Simulation summary

crystal & system & functional & remark & result \\
\hline
amorphous In-Ga-Zn-O (In:Ga:Zn = 1:3:6) & O atom (bonded to 4 Zn; 3.78 Å from the defect) at an O vacancy with one H 4.0 Å away (charge -1; as H on metal; the missing O was bonded to 2 Ga and 2 Zn; the metals nearest to the vacant site are Ga at 1.3 Å, Zn at 1.8 Å, Zn at 2.0 Å, Zn at 3.1 Å and Ga at 3.6 Å) & LAK on r2SCAN geometries & such values missed their lab check; a learned potential made the glass; metals trap two of the electrons, and in HSE06 such forms are almost never as stable as charge +1; includes a lasting rearrangement of the glass & ¹⁷O quadrupolar coupling constant C_Q 1.76 MHz \\
amorphous In-Ga-Zn oxide (In:Ga:Zn = 2:1:2) & O atom (bonded to 3 In at 2.10 to 2.18 Å), defect-free, quenched sample 5 & HSE06 on r2SCAN geometries & such values missed their lab check; a learned potential made the glass & ¹⁷O quadrupolar coupling constant C_Q 4.24 MHz \\
amorphous In-Ga-Zn oxide (In:Ga:Zn = 10:1:1) & O atom (bonded to 4 In; 3.34 Å from the defect) at an O vacancy holding one H (charge -1; as H on metal; the missing O was bonded to 3 In and 1 Zn; nearest metals In at 2.1 Å, In at 2.1 Å, Zn at 2.2 Å, In at 2.6 Å and Zn at 3.7 Å) & r2SCAN meta-GGA & such values missed their lab check; a learned potential made the glass; it may ionize in a larger cell; metals trap two of the electrons, and in HSE06 such forms are almost never as stable as charge +1; the sign means little, as η is near 1 & ¹⁷O quadrupolar coupling constant C_Q -2.54 MHz; quadrupolar asymmetry 0.99 \\
a-InGaO (In:Ga = 2:1) & O atom (bonded to 2 In and 2 Ga; 3.00 Å from the defect) at interstitial H (charge -1; as H on metal; nearest metals In at 1.8 Å, Ga at 2.5 Å, Ga at 2.8 Å, Ga at 2.9 Å and Ga at 3.0 Å) & r2SCAN meta-GGA & such values missed their lab check; a learned potential made the glass; usually not the lowest form at this charge; includes a lasting rearrangement of the glass & ¹⁷O quadrupolar coupling constant C_Q -2.46 MHz; quadrupolar asymmetry 0.77 \\